DFT results

We ran HSE06 on PtPdCu2 in Fm-3m, cubic and found that its computed Eg is 0.00 eV.
When a neutral Zn vacancy (5-fold site) in Ba2Au4Zn3Ga in P-4m2, tetragonal (30-atom cell, from the pure elements) is calculated with PET-MAD-S 1.6 (machine-learned potential), the ΔEf is 0.73 eV.
We ran SOGGA on GdPd2Ga2Si in Cmmm and found that its cell volume per atom is 16.6 A^3/atom.
We ran LDA on a Pd8AgTe2(110) slab in C2/m, monoclinic (7.8 Å film) and found that its work function Φ is 4.91 eV.
When the (110) surface of AgAl8 in I4/mmm (12.1 Å film) is calculated with PBEsol, the surface energy per unit area is 1.09 J/m².
When NaTaN2 in I-42d is calculated with DD-RSH-CAM, the computed largest energy gap near the Fermi level is 4.354 eV and the computed occupied-unoccupied gap is 4.354 eV.
We ran PBEsol on neutral Ni on the B site in HfNi2B2 in I4/mmm, tetragonal (25-atom cell, from the pure elements) and found that its ΔEf is 1.90 eV.
When a neutral H interstitial in Ba2GaTe4 in P21/m (28-atom cell, from the pure elements) is calculated with PBEsol (remark: doubtful), the ΔEf is 1.12 eV.
When Ru2O5 in C2/c is calculated with r2SCAN+D3(BJ), the DOS within ~0.4 eV of EF is 0.600 states/eV per atom.
We ran r2SCAN on Sc4CNS2 in P2/m, monoclinic and found that its lattice parameter a is 5.915 Å, its b-axis length is 3.419 Å, its unit-cell parameter c is 6.185 Å, its volumetric mass density is 3.782 g/cm3, its mean nearest-neighbour distance is 2.385 Å and its mean bond length at the S site for 6-fold coordination is 2.616 Å.
When an Al dopant on a Si site (site 1 of 3) in Sr4GaSi3 in Pmm2, orthorhombic (1 in 12) is calculated with HSE06 (remark: doubtful: it includes the strain energy of another functional's geometry), the substitutional energy is 0.35 eV.
When a neutral Li self-interstitial in ordered Na0.5Li0.5YF4 in Cmcm, orthorhombic (24-atom cell) is calculated with TM, the net spin magnetisation per cell is 1 Bohr magnetons and the maximum spin magnetic moment on a single atom is 0.177 Bohr magnetons.
When a Si dopant on an O site in ilmenite LiNbO3 (1 in 24) is calculated with HSE06, the computed largest energy gap near the Fermi level is 2.765 eV and the computed occupied-unoccupied gap is 1.744 eV. When undoped LiNbO3 (R3c) is measured, the optical gap is 3.85 eV (single crystal, congruent composition, absorption edge at 322 nm).
When a Ge dopant on a Si site (site 1 of 6) in PtSi3As2 in P1, triclinic (1 in 18) is calculated with r2SCAN, the substitutional energy is 0.24 eV.
We ran r2SCAN on YPdNiIn in F-43m, cubic and found that its enthalpy of formation is -0.60 eV per atom.
When a MgCdZnS3(100) slab in Imm2, orthorhombic (7.9 Å film) is calculated with MS2 (remark: doubtful: it includes the strain energy of another functional's geometry), the surface energy per unit area is 0.50 J/m².
When Pd3S8 in R-3, rhombohedral is calculated with LDA, the DOS within ~0.4 eV of EF is 0.479 states/eV per atom.
We ran r2SCAN on NbCrPt14 in P-1 (remark: doubtful) and found that its mixing enthalpy with respect to C2/m NbPt7 and C2/m CrPt7 is -0.808 meV atom⁻¹.
We ran PET-OMat-S (machine-learned potential) on BaSrTiMnSe6 in P3m1, trigonal (remark: doubtful: the cell and its end members may not have kept one structure) and found that its mixing enthalpy with respect to P-3m1 Ba2TiMnSe6 and P-3m1 Sr2TiMnSe6 is 1.669 meV atom⁻¹.
When a Sr2Ag(101) slab in I4/mcm, tetragonal (13.2 Å film) is calculated with r2SCAN, the work function Φ is 2.54 eV.
When a Zn dopant on an Al site in YPt2Al3 in P-3m1, trigonal (1 in 27) is calculated with optB86b-vdW (remark: doubtful: it includes the strain energy of another functional's geometry), the substitutional energy is 0.51 eV.
We ran HISS on a La2O(110) slab in P4/mmm, tetragonal (5.1 Å film) (remark: doubtful: it includes the strain energy of another functional's geometry) and found that its surface energy per unit area is 0.60 J/m².
When a Sc4GaC2Sb(11-20) slab in P-6m2, hexagonal (5.0 Å film) is calculated with r2SCAN, the DOS within ~0.2 eV of EF is 0.312 states/eV per atom.
When TiIrCoAl in P4mm, tetragonal is calculated with vdW-DF2, the DOS within ~0.4 eV of EF is 0.806 states/eV per atom.
When Pd substituting for Na in NaAlPb2O6 in R3 (1 in 4) is calculated with HSE06 (remark: doubtful: the moment doesn't fit the electron count, so bands are partly filled on this k-mesh), the computed largest energy gap near the Fermi level is 0.566 eV, the computed occupied-unoccupied gap is 0.000 eV, the net spin magnetisation per cell is 2 Bohr magnetons and the maximum spin magnetic moment on a single atom is 1.397 Bohr magnetons.
We ran r2SCAN on a neutral H interstitial in Fr2Na3Br5 in C2/m (30-atom cell) and found that its maximum change in position of a host atom is 0.055 Å.
When Ba2V3O9 in P21, monoclinic is calculated with r2SCAN+rVV10, the enthalpy of formation is -3.00 eV per atom.
When a Zr2Ru3PdSi3(010) slab in Amm2, orthorhombic (21.7 Å film) is calculated with HSE06, the computed Eg is 0.00 eV.
When a neutral Sr vacancy in SrLa2HfO6 in R3, rhombohedral (40-atom cell, from the pure elements) is calculated with r2SCAN, the ΔEf is 9.04 eV.
When an I dopant on a Te site (site 2 of 5) in ordered PtS0.75Te1.25 in P3m1, trigonal (1 in 20) is calculated with rVV10, the substitutional energy is 0.35 eV.
We ran r2SCAN+D3(BJ)-ATM on a neutral Hg self-interstitial in Na2HgBr4 in Cmmm, orthorhombic (28-atom cell, from the pure elements) and found that its ΔEf is 0.67 eV.
When HfTiTe3 in P21/m, monoclinic is calculated with PET-OMat-S (machine-learned potential), the incompressibility is 46 GPa.